In_As⁰ in ZB InAs (supercell of 32 atoms, under arsenic-rich conditions) was studied in r²SCAN (remark: doubtful: it includes the strain energy of another functional's geometry), where its E_f equals 3.08 eV.
Within GGA-PBEsol, NaLiTaNbS6 in R3 is found to have a mass density of 3.993 g/cm^3, an average nearest-neighbor distance of 2.405 Å, a cell parameter a of 6.295 Å, a unit-cell edge length c of 18.04 Å, a mean bond length at the Li site for 6-fold coordination of 2.623 Å and a mean bond length at the Na site for 6-fold coordination of 2.813 Å.
InAl₂SbAs₂ (100) in Imm2 (film 10.5 angstroms in thickness) was studied in LDA, where its calculated Eg (direct) equals 0.943 eV.
Within GGA-PBEsol, CdSnAs₂ (112̄0) in R3̄m (film 4.0 angstroms in thickness) is found to have an ionization potential of 5.08 eV.
Within PBE+D4+U, Va_N⁰ (next to 1 Si) in ZnSiN₂ in R3m (28-atom host supercell) (remark: doubtful) is found to have a total magnetic moment per cell of 1 μ_B.
Zr₂Co₂BiSb in P4̄m2 was studied in GGA-PBEsol, where its average volume per atom equals 18.8 Å³/atom.
Within GGA-PBE, NaCl-type BaS (110) (film 13.7 angstroms in thickness) is found to have a surface energy per unit area of 0.65 J m-2.
Within RPBE, a two-dimensional structure of BiOCl is found to have an electron affinity (EA) of 4.36 eV.
Within GGA-PBEsol, Ba₂NbTiO₆ in P4/mmm is found to have a cell parameter a of 4.034 Å and a unit-cell edge length c of 8.056 Å.
LaYO₃ (112̄0) in P3m1 (film 3.8 angstroms in thickness) was studied in GGA-PBEsol, where its surface energy per unit area equals 1.03 J m-2.
Sn_As (site 1 of 5) in Ga₂Al₄PAs₅ in Cm (1-in-15 replacement) was studied in PBE+D3(BJ) (remark: doubtful: it includes the strain energy of another functional's geometry), where its ΔE_sub equals 2.25 eV.
Within GGA-PBEsol, the (100) surface of NbWO4 in P-421m (9.9 Å film) is found to have a surface energy per unit area of 1.27 J m-2.
Within GGA-PBE, LiCuO (110) in I4/mmm (film 6.0 angstroms in thickness) is found to have an average nearest-neighbor distance of 1.892 Å, a geometric slab thickness excluding atomic radii of 4.053 Å and a smallest interatomic separation of 1.847 Å.
The (0001) surface of beta-Ge3N4 in P63/m (7.7 Å film) was studied in HSE06@PBE, where its electron affinity (EA) equals 4.87 eV.
Va_Zn⁰ in wurtzite ZnS in P6₃mc (36-atom host supercell) was studied in GGA-PBE, where its calculated maximum bandgap in the neighbourhood of the Fermi energy equals 2.296 eV and its calculated ε(lowest unoccupied) − ε(highest occupied) equals 0.000 eV. In the lab, undoped ZnS (2H, P63mc) shows a band gap of 3.91 eV (2 K, gap at Gamma).
SrSnP in P4/nmm was studied in LAK, where its average DOS within approximately ±0.4 eV of the Fermi level equals 0.246 states/eV per atom.